Calculated properties

According to r2SCAN+rVV10, interstitial Ru in Al2SbAs in P-4m2 (an ordered alloy) has a Q_Bader(Ru), q = +2 of -0.39 e, a Q_Bader(Ru), q = +1 of -0.57 e and a Q_Bader(Ru), q = 0 of -0.68 e.